DFT results

According to r2SCAN+rVV10 with HSE06 band edges, a K_Al center in ordered AlSb₀.₅As₀.₅ (P4̄m2, no. 115) (chemically ordered alloy, growth conditions giving the lowest formation energy, Δμ(K) = -1.21 eV, Δμ(Al) = -0.43 eV with respect to elemental K and Al) (remark: not converged with the cell's size; not checked against measurements) has an energy of formation for net charge +2 with the electron chemical potential at the VBM of 3.44 eV, an energy of formation for net charge +1 with the electron chemical potential at the VBM of 3.17 eV, an energy of formation for net charge 0 with the electron chemical potential at the VBM of 3.45 eV, an energy of formation for net charge -1 with the electron chemical potential at the VBM of 4.15 eV, an energy of formation for net charge -2 with the electron chemical potential at the VBM of 5.14 eV and an E_form (EF at midgap) of 3.45 eV.
According to r2SCAN with HSE06 band edges, a Ce_Ga center in CuAu-I Ga₀.₅Al₀.₅As (chemically ordered alloy, growth conditions giving the lowest formation energy, Δμ(Ce) = -3.54 eV, Δμ(Ga) = -0.9 eV with respect to elemental Ce and Ga) (remark: the defect may not keep this charge in a larger cell; not checked against measurements) has an energy of formation for net charge -1 with the electron chemical potential at the VBM of 5.02 eV.
According to r2SCAN with HSE06 band edges, a Ce_In center in ordered In₀.₅Al₀.₅P (P4̄m2, no. 115) (under the most favourable growth conditions for the dopant, Δμ_Ce = -3.47 eV and Δμ_In = -0.66 eV relative to the elemental phases) (remark: the defect may not keep this charge in a larger cell; not checked against measurements) has an energy of formation for net charge -1 with the electron chemical potential at the VBM of 4.83 eV.
At the r2SCAN with HSE06 band edges level, interstitial B in InAl3P4 (P-43m) (an ordered alloy, in the growth that favours it most, with chemical potentials relative to the elements of -0.25 eV for B) (remark: a lower state may be missing; an unsure finite-size correction; not checked against measurements) shows an energy of formation for net charge +3 with the electron chemical potential at the VBM of 1.58 eV.
According to r2SCAN with HSE06 band edges, interstitial Ar in B4C (Cm) (in the growth that favours it most, with chemical potentials relative to the elements of 0 eV for Ar) (remark: a lower state may be missing; the guest may have taken a host atom's site; not checked against measurements) has an energy of formation for net charge +2 with the electron chemical potential at the VBM of 8.58 eV, an energy of formation for net charge 0 with the electron chemical potential at the VBM of 11.77 eV, an energy of formation for net charge -2 with the electron chemical potential at the VBM of 17.84 eV and an E_form (EF at midgap) of 11.77 eV.
At the r2SCAN with HSE06 band edges level, interstitial K in YAG (Y3Al5O12) (Ia-3d) (in the growth that favours it most, with chemical potentials relative to the elements of 0 eV for K) (remark: a lower state may be missing; not checked against measurements) shows an energy of formation for net charge +1 with the electron chemical potential at the VBM of 2.25 eV, an energy of formation for net charge -1 with the electron chemical potential at the VBM of 15.20 eV and an E_form (EF at midgap) of 5.38 eV.
According to r2SCAN+rVV10 with HSE06 band edges + a hydrogenic model with r2SCAN's band mass, an I_S center in ordered GeSe₀.₇₅S₀.₂₅ (P1̄, no. 2) (chemically ordered alloy, growth conditions giving the lowest formation energy, Δμ(I) = -1.06 eV, Δμ(S) = -0.6 eV with respect to elemental I and S) (remark: not converged with the cell's size; not checked against measurements) has an energy of formation for net charge 0 with the electron chemical potential at the VBM of 2.27 eV.
At the HSE06 level, a Pt_Al center in aluminium antimonide (using elemental reference phases for the atomic chemical potentials) (remark: a hybrid suits this metal reservoir poorly; not checked against measurements) shows an energy of formation for net charge -3 with the electron chemical potential at the VBM of 5.20 eV.
At the r2SCAN+rVV10 with HSE06 band edges level, Pt on Al's site in GaAlSb2 (P-4m2) (an ordered alloy, in the growth that favours it most, with chemical potentials relative to the elements of -1.91 eV for Pt and -0.48 eV for Al) (remark: the defect may not keep this charge in a larger cell; not checked against measurements) shows an energy of formation for net charge -3 with the electron chemical potential at the VBM of 5.98 eV.
According to HSE06, Bi on Al's site in Al7BN8 (Cm) (an ordered alloy, on the 4b site with 4 N neighbours at a mean 1.88 Å, with the pure elements as reservoirs) (remark: not checked against measurements) has an energy of formation for net charge -2 with the electron chemical potential at the VBM of 16.11 eV.
According to r2SCAN+rVV10 with HSE06 band edges, a Nb_Cd center in cadmium(II) telluride (under the most favourable growth conditions for the dopant, Δμ_Nb = -0.17 eV and Δμ_Cd = -0.18 eV relative to the elemental phases) (remark: the defect may not keep this charge in a larger cell; not checked against measurements) has an energy of formation for net charge +3 with the electron chemical potential at the VBM of 0.70 eV.
At the r2SCAN with HSE06 band edges level, a Ni_Y center in trigonal yttrium oxide fluoride (under the most favourable growth conditions for the dopant, Δμ_Ni = -1.31 eV and Δμ_Y = -8.27 eV relative to the elemental phases) (remark: not checked against measurements) shows an energy of formation for net charge +2 with the electron chemical potential at the VBM of 0.24 eV, an energy of formation for net charge +1 with the electron chemical potential at the VBM of 1.27 eV, an energy of formation for net charge 0 with the electron chemical potential at the VBM of 2.16 eV, an energy of formation for net charge -1 with the electron chemical potential at the VBM of 4.53 eV, an energy of formation for net charge -2 with the electron chemical potential at the VBM of 9.04 eV and an E_form (EF at midgap) of 1.21 eV.
At the r2SCAN with HSE06 band edges level, a Si_Sn center in dizinc stannate (P4₁22, no. 91) (under the most favourable growth conditions for the dopant, Δμ_Si = -7.09 eV and Δμ_Sn = -3.41 eV relative to the elemental phases) (remark: not checked against measurements) shows an energy of formation for net charge 0 with the electron chemical potential at the VBM of 1.16 eV and an E_form (EF at midgap) of 1.16 eV.
At the r2SCAN with HSE06 band edges + a hydrogenic model with r2SCAN's band mass level, a Kᵢ center in cubic strontium titanium trioxide (growth conditions chosen to minimise the dopant's formation energy, K chemical potential 0 eV referenced to the element) (remark: a lower state may be missing; not checked against measurements) shows an energy of formation for net charge 0 with the electron chemical potential at the VBM of 6.00 eV.
At the r2SCAN with HSE06 band edges level, a Pt_Hf center in ordered Hf₀.₅Zr₀.₅O₂ (P1̄, no. 2) (chemically ordered alloy, growth conditions giving the lowest formation energy, Δμ(Pt) = 0 eV, Δμ(Hf) = -9.21 eV with respect to elemental Pt and Hf) (remark: not checked against measurements) shows an energy of formation for net charge -4 with the electron chemical potential at the VBM of 16.38 eV and an E_form (EF at midgap) of 1.43 eV.
At the r2SCAN+rVV10 with HSE06 band edges level, interstitial W in α-MoO3 (Pnma) (in the growth that favours it most, with chemical potentials relative to the elements of -4.62 eV for W) (remark: a lower state may be missing; not checked against measurements) shows an energy of formation for net charge +4 with the electron chemical potential at the VBM of -6.06 eV, an energy of formation for net charge +3 with the electron chemical potential at the VBM of -4.30 eV, an energy of formation for net charge +2 with the electron chemical potential at the VBM of -1.59 eV and an energy of formation for net charge 0 with the electron chemical potential at the VBM of 3.67 eV.
According to r2SCAN+rVV10 with HSE06 band edges, interstitial W in Bi3SbTe6 (R-3m) (an ordered alloy, in the growth that favours it most, with chemical potentials relative to the elements of 0 eV for W) (remark: a lower state may be missing; the defect may not keep this charge in a larger cell; not checked against measurements) has an energy of formation for net charge -1 with the electron chemical potential at the VBM of 4.26 eV and an energy of formation for net charge -2 with the electron chemical potential at the VBM of 5.16 eV.
At the r2SCAN with HSE06 band edges level, a Feᵢ center in polar orthorhombic zirconium(IV) oxide (growth conditions chosen to minimise the dopant's formation energy, Fe chemical potential 0 eV referenced to the element) (remark: a lower state may be missing; an unsure finite-size correction; not checked against measurements) shows an energy of formation for net charge +5 with the electron chemical potential at the VBM of -6.49 eV.
According to r2SCAN with HSE06 band edges, a Pd_Ga center in ordered Ga₀.₂₅Al₀.₇₅P (P4̄3m, no. 215) (chemically ordered alloy, growth conditions giving the lowest formation energy, Δμ(Pd) = -0.74 eV, Δμ(Ga) = -0.68 eV with respect to elemental Pd and Ga) (remark: an unsure finite-size correction; not checked against measurements) has an energy of formation for net charge -3 with the electron chemical potential at the VBM of 7.99 eV.
At the r2SCAN with HSE06 band edges level, a Nb_Si center in zircon-type hafnium(IV) silicate (under the most favourable growth conditions for the dopant, Δμ_Nb = -1.35 eV and Δμ_Si = -2.27 eV relative to the elemental phases) (remark: an unsure finite-size correction; not converged with the cell's size; not checked against measurements) shows an energy of formation for net charge -5 with the electron chemical potential at the VBM of 34.77 eV.
According to r2SCAN with HSE06 band edges, interstitial Li in rhombohedral BaTiO3 (R3m) (in the growth that favours it most, with chemical potentials relative to the elements of -0.41 eV for Li) (remark: a lower state may be missing; not checked against measurements) has an energy of formation for net charge +1 with the electron chemical potential at the VBM of -2.14 eV and an E_form (EF at midgap) of -0.16 eV.
According to r2SCAN with HSE06 band edges, a Fe_Al center in ordered Ga₀.₈₇₅Al₀.₁₂₅As (F4̄3m, no. 216) (chemically ordered alloy, growth conditions giving the lowest formation energy, Δμ(Fe) = -0.04 eV, Δμ(Al) = -1.07 eV with respect to elemental Fe and Al) (remark: not checked against measurements) has an energy of formation for net charge 0 with the electron chemical potential at the VBM of 0.92 eV, an energy of formation for net charge -1 with the electron chemical potential at the VBM of 1.64 eV, an energy of formation for net charge -2 with the electron chemical potential at the VBM of 3.27 eV and an E_form (EF at midgap) of 0.90 eV.
According to r2SCAN with HSE06 band edges, a Pᵢ center in antiferroelectric lead(II) zirconate (growth conditions chosen to minimise the dopant's formation energy, P chemical potential -3.52 eV referenced to the element) (remark: a lower state may be missing; not checked against measurements) has an energy of formation for net charge -2 with the electron chemical potential at the VBM of 13.15 eV and an energy of formation for net charge -3 with the electron chemical potential at the VBM of 15.03 eV.
At the r2SCAN+rVV10 with HSE06 band edges level, a Wᵢ center in BiSbTe₃ (P2/m, no. 10) (ordered alloy, at the chemical-potential limit that minimizes the defect formation energy, μ_W = 0 eV referenced to the element) (remark: an unsure finite-size correction; a lower state may be missing; not checked against measurements) shows an energy of formation for net charge +6 with the electron chemical potential at the VBM of 2.37 eV, an energy of formation for net charge +4 with the electron chemical potential at the VBM of 2.13 eV, an energy of formation for net charge +3 with the electron chemical potential at the VBM of 2.02 eV, an energy of formation for net charge +2 with the electron chemical potential at the VBM of 2.29 eV, an energy of formation for net charge +1 with the electron chemical potential at the VBM of 2.78 eV and an energy of formation for net charge 0 with the electron chemical potential at the VBM of 3.07 eV.